HSE06 hybrid DFT predicts that the (100) surface of Rh3Cu in I4/mmm (7.5 Å film) has a work function φ of 5.1 eV.

HSE06 hybrid DFT gives the (10-10) surface plane of SnFe3 in P63/mmc (9.3-Å-thick slab) (remark: doubtful: it includes the strain energy of another functional's geometry) a surface energy γ of 1.1 J/m^2.